DFT results

Crystal; Symmetry; Functional; ΔE_f [eV/atom]
Ca3LaGe8; P-4m2; r2SCAN meta-GGA; -0.53
InGaAlN3; P6_3mc; DFT (PBEsol); -0.59